DFT results

## tetragonal B<sub>2</sub>NAs (space group P-4m2, No. 115), uniaxial strain ∥ [001]: -1.6%
r2SCAN+rVV10 results
average volume per atom: 9.4 A^3/atom

## hexagonal La<sub>2</sub>Ni<sub>2</sub>GeP (space group P-6m2, No. 187)
LDA results
average volume per atom: 19.1 A^3/atom

## rhombohedral CoNi<sub>3</sub> (space group R-3m, No. 166), (0001)-plane biaxial strain: +2.4%, cell clamped out of plane
PBEsol results
calculated E<sub>g</sub>: 0.00 eV

## monoclinic ordered Rb<sub>1.25</sub>K<sub>0.75</sub>S (space group Pm, No. 6)
r2SCAN results
formation energy: -1.23 eV atom⁻¹